Simulation summary

r2SCAN meta-GGA predicts that AlSiSe3 in P-31m has a mass per unit volume of 4.05 g/cm^3, an energy above the convex hull of competing phases of 15 meV/atom and an E_coh per atom of 3.89 eV/atom. r2SCAN+rVV10 gives Hg2CsBr5 in P21/m, #11 a mass per unit volume of 5.75 g/cm^3, an energy above the convex hull of competing phases of -2 meV/atom and an E_coh per atom of 2.16 eV/atom.